DFT results

## gaseous BCl2(NC4H8)⁻, doublet, anion of: dichloro(pyrrolidino)borane
ωB97X-D3(BJ) results
remark: the ion is at best metastable
r(B-Cl) (center to ligand): 1.873 Å
distance between the boron and nitrogen atoms: 1.474 Å
Cl-B-Cl bond angle: 111 degrees
Cl–B–N angle: 113 degrees